Formula	Symmetry	System	Method	Remark	Isotropic component of the aluminum-27 hyperfine interaction [MHz]	²⁷Al anisotropic hyperfine constant b (A∥ = a + 2b) [MHz]
wurtzite aluminium nitride	P6₃mc, #186	P_N center, charge +1, spin 1/2, about C3v symmetry, nucleus: Al with 3 N at 1.85 to 1.88 Å and 1 P at 2.22 Å, 2.22 Å from the atom with the most spin, mean of 3 alike	PBEsol on HSE06 geometries	the isotropic part lacks core polarization	-9.24	1.35
α-aluminum(III) oxide	-	C_Al center, charge +2, spin 1/2, about C1 symmetry, nucleus: Al with 5 O at 1.80 to 1.93 Å, 1.88 Å from the atom with the most spin	DD-PBE0 on HSE06 geometries	the isotropic part lacks core polarization	-19.9	1.10